Formula; Symmetry; Case; Theory; ΔE_f [eV]
CaLa4O13Si3; P63, hexagonal; neutral vacancy on the O sublattice, O-rich; r2SCAN; 6.13